Compound; Symmetry; Case; Theory; Ionization energy [eV]
ferrous tetrafluoroborate; C2/m, #12; (110)-oriented surface, F termination above F and B, from the bulk band edges; hybrid DFT (HSE06); 8.3
CaLa₂O₄; Pnma, #62; (101)-oriented surface, LaO termination above Ca, from the bulk band edges; hybrid DFT (HSE06); 5.3
SrFeP₂O₇; P2₁/c, #14; (011)-oriented surface, Sr termination above a half layer of O, Fe and O, from the bulk band edges; hybrid DFT (HSE06); 4.6
Yb(H₂PO₂)₃; C2/m, #12; (100)-oriented surface, H termination above 2 H, H and P, from the bulk band edges; r²SCAN+rVV10; 6.1
Fe₂InO₄; P2/c, #13; (001)-oriented surface, a half layer of In termination above O, from the bulk band edges; DFT (r2SCAN); 5.0
Ba₆Bi₂Te₃O₁₈; Immm, #71; (011)-oriented surface, Ba termination above O and 2 O, from the bulk band edges; DFT (r2SCAN); 3.9
zinc-blende boron phosphide; F4̄3m, #216; (100)-oriented surface, a half layer of P termination above B, from the bulk band edges; hybrid DFT (HSE06); 6.3
AgInTeS; I2₁2₁2₁, #24; (110)-oriented surface, S termination above AgIn, from the bulk band edges; r²SCAN+rVV10; 5.7